DFT results

DFT (PBE) gives AgAl3 (space group I4/mmm) a calculated band gap Eg of 0.00 eV.